Calculated properties

PbCr (P2_1, No. 4) was studied in DFT (r2SCAN), where its average of the 13 shortest interatomic distances from the Pb site equals 3.243 angstrom.